Within r²SCAN, the tin lead oxide Sn3Pb5O12 [#1] (+0.5% biaxial strain parallel to (001)) is found to have a length of lattice vector a of 5.573 Å, a cell parameter along the b axis of 7.569 Å, a c-axis lattice parameter of 7.730 Å, a ρ_calc of 8.784 g/cm^3, a mean NN distance of 2.122 Å and a shortest O nearest-neighbour distance of 2.011 Å.
Heusler FeCo2Ge (uniaxial strain ∥ [111]: -0.8%) was studied in r²SCAN, where its length of lattice vector a equals 5.695 Å, its ρ_calc equals 8.859 g/cm^3, its mean NN distance equals 2.449 Å, its shortest Ge nearest-neighbour distance equals 2.449 Å, its maximum first-shell bond length around germanium equals 2.472 Å and its average transverse strain equals 0.189 %. As measured, unstrained FeCo2Ge (Fm-3m) has a = 5.743 Å.